ordered CdSe0.375Te0.625 [P3m1, trigonal] | DFT-PBEsol | formation enthalpy: -0.4 eV per atom
CuRhAl4 [Cmmm, orthorhombic] | mBEEF (remark: doubtful: it includes the strain energy of another functional's geometry) | formation enthalpy: -0.5 eV per atom
V3NbMn4 [Pmmm] | DFT (r2SCAN) (remark: doubtful: it includes the strain energy of another functional's geometry) | formation enthalpy: -0.1 eV per atom
CoMgIn3 [Pm-3m] | hybrid DFT (HSE06) (remark: doubtful: it includes the strain energy of another functional's geometry) | formation enthalpy: 0.2 eV per atom
ZrSeTe [Cm, monoclinic] | PET-OMat-S (machine-learned potential) (remark: doubtful: it includes the strain energy of another functional's geometry) | formation enthalpy: -1.1 eV per atom
SmPd3B [Pm-3m] | DFT (r2SCAN) | formation enthalpy: -0.5 eV per atom
BaZn2Si [P63/mmc] | PET-OMat-S (machine-learned potential) | formation enthalpy: -0.2 eV per atom
HfNbAg [I4mm, tetragonal] | DFT (LDA) | formation enthalpy: 0.0 eV per atom
Ca6Sc2O [Fm-3m, cubic] | AM05 (remark: doubtful: it includes the strain energy of another functional's geometry) | formation enthalpy: -0.4 eV per atom
PbB2S4 [I422, tetragonal] | hybrid DFT (HSE06) | formation enthalpy: -0.5 eV per atom
Ba2InO3F [P4/nmm] | SevenNet-l3i5 (machine-learned potential) | formation enthalpy: -2.5 eV per atom
SnSi4O9 [C2, monoclinic] | MACE-MPA-0 (machine-learned potential) | formation enthalpy: -2.6 eV per atom
TiTa2S2Se4 [P3m1] | MACE-MPA-0 (machine-learned potential) (remark: doubtful: it includes the strain energy of another functional's geometry) | formation enthalpy: -0.9 eV per atom
TaSn3S7Te [P3m1, trigonal] | TM (remark: doubtful: it includes the strain energy of another functional's geometry) | formation enthalpy: -0.4 eV per atom
Na2LiFeH6 [P-3m1, trigonal] | MACE-MPA-0 (machine-learned potential) | formation enthalpy: -0.2 eV per atom
Al3BP4 [Amm2, orthorhombic] | DFT (r2SCAN) | formation enthalpy: -0.5 eV per atom